Computed values

Compound & Symmetry & Case & Theory & Result & observed \\
\hline
Mo2IrPt5 & Amm2 & +2% biaxial strain in the (001) plane & SOGGA & density of states within about 0.2 eV of the Fermi level 0.807 states/eV per atom; energy relative to the unstrained cell 18.57 meV/atom; mean in-plane stress, positive in tension 9.921 GPa & - \\
PbCo₂V & No. 225 & - & r²SCAN & net moment 0.75 μB/atom & - \\
ZnIrLaCa & No. 38 & uniaxial [001] strain of -0.75% & PET-OMat-S (machine-learned potential) & energy relative to the unstrained cell 0.224 meV/atom; uniaxial stress, positive in tension -0.395 GPa & - \\
Ni₁₄PtFe & No. 38 & - & EAM (force field) & lowest optical phonon at the zone centre (negative if imaginary) 80.87 cm⁻¹ & - \\
ZnCaPH & No. 186 & - & HSE & calculated band gap 1.59 eV & - \\
SrMoF6 & R-3m & - & SevenNet-0 (machine-learned potential) & elastic constant C11 -526.1 GPa; elastic constant C12 670.2 GPa; elastic constant C13 39.00 GPa; elastic constant C33 101.8 GPa; elastic constant C44 -96.27 GPa & - \\
ZrSe₃ & No. 11 & ε_biax = +1% in the (001) plane & HSE06+D3(BJ) & calculated band gap 1.19 eV & unstrained ZrSe3 (ZrSe3 type, P21/m): optical gap 1.25 eV \\
Pd₂PtSc & No. 123 & - & SevenNet-0 (machine-learned potential) & elastic constant C44 52.49 GPa; Poisson's ratio (Hill average) 0.368; longitudinal speed of sound in a polycrystal 4.186 km/s; transverse speed of sound in a polycrystal 1.911 km/s; elastic Debye temperature 253.8 K & - \\
Hf2MoCd & P4/mmm & - & r²SCAN & volume 19.7 Å³/atom & - \\
W₇Ta & No. 123 & - & GFN1-xTB (tight binding) & shear modulus (Hill average) 155.0 GPa; Young's modulus (Hill average) 401.0 GPa; elastic constant C11 565.0 GPa; elastic constant C12 153.6 GPa; elastic constant C13 250.1 GPa; elastic constant C33 469.9 GPa & - \\
Mo4HfSiN2 & P-6m2 & - & HSE & lowest optical phonon at the zone centre (negative if imaginary) 24.30 cm⁻¹ & - \\
GaAlPd₂Mg₆ & No. 25 & uniaxial [010] strain of -1% & GGA-PBEsol & volume 18.8 Å³/atom & - \\
Co5CuTi6 & Cmmm & -1% biaxial strain in the (100) plane & MACE-MPA-0 (machine-learned potential) & volume 13.3 Å³/atom & - \\
SnIrFeMo & No. 160 & - & r²SCAN & density of states within about 0.4 eV of the Fermi level 0.629 states/eV per atom; largest spin moment on one atom 3.097 μB & - \\
Ir₂Nb₅Ta & No. 115 & - & DFT-LDA & density of states within about 0.2 eV of the Fermi level 0.653 states/eV per atom & - \\
Li2InGaSe2Te2 & C2 & - & GGA-PBEsol & energy of formation -0.71 eV/atom & - \\
TiLi₂MgS₄ & No. 121 & - & r²SCAN & elastic constant C33 49.71 GPa; elastic constant C44 18.34 GPa; Poisson's ratio (Hill average) 0.336; longitudinal speed of sound in a polycrystal 5.502 km/s; transverse speed of sound in a polycrystal 2.737 km/s; elastic Debye temperature 329.2 K & - \\
Al₆AsP₅ & No. 8 & uniaxial [001] strain of +2% & r²SCAN & mean electron mass 0.33 m_e & - \\
CrAg3Te4 & P-43m & on the lattice of CrAg3Se4 & HSE & calculated band gap 0.00 eV & - \\
Y4InS3 & I4/mmm & - & r²SCAN & elastic constant C33 193.3 GPa; elastic constant C44 33.93 GPa; Poisson's ratio (Hill average) 0.243; longitudinal speed of sound in a polycrystal 5.356 km/s; transverse speed of sound in a polycrystal 3.121 km/s; elastic Debye temperature 360.0 K & - \\
LiCoC4O4 & I-4m2 & - & PET-OMat-S (machine-learned potential) & lowest optical phonon at the zone centre (negative if imaginary) 40.63 cm⁻¹ & - \\
CuMn₄Hf₅ & No. 123 & uniaxial [110] strain of +1.2% & MACE-MPA-0 (machine-learned potential) & volume 16.2 Å³/atom & - \\
In3Co3V2O14 & Cm & - & r²SCAN & net moment 0.18 μB/atom & - \\
COSe & No. 160 & - & HSE06+D3 & lattice constant a 6.646 Å; lattice constant c 6.036 Å; density 2.308 g/cm³; mean distance to the nearest neighbour 1.340 Å; shortest distance from C to its first shell of neighbours 1.159 Å; longest distance from C to its first shell of neighbours 1.159 Å & - \\